surface reaction between RhCl(CO)<sub>2</sub>* and BH<sub>2</sub>* giving Rh(CO)<sub>2</sub>* and BH<sub>2</sub>Cl* on rhodium (100) by harmonic transition-state theory on RPBE//rev-vdW-DF2 (remark: only an estimate, as no saddle converged; further bonds break past the saddle) -> common logarithm of the rate constant of the forward reaction in s⁻¹ per site, at 200 °C and unit coverages 1.3, common logarithm of the rate constant of the forward reaction in s⁻¹ per site, at 300 °C and unit coverages 3.4, common logarithm of the rate constant of the forward reaction in s⁻¹ per site, at 400 °C and unit coverages 4.8, log10 of the reverse rate constant in s⁻¹ at 300 °C, per site at unit coverages 10.0
gas-phase formation of WH<sub>3</sub>(O)F and HF from WH<sub>2</sub>(O)F<sub>2</sub> and H<sub>2</sub> by protonolysis by ωB97X-D3(BJ) -> length of the reacting W–F bond in the first reactant 1.87 Å, first-reactant Mayer bond order for the W–F bond that undergoes reaction 0.96, Hirshfeld charge of W in the first reactant 0.80 e, length of the H-H bond of the second reactant that undergoes reaction 0.76 Å, Mayer bond order of the reacting H–H bond in the second reactant 1.00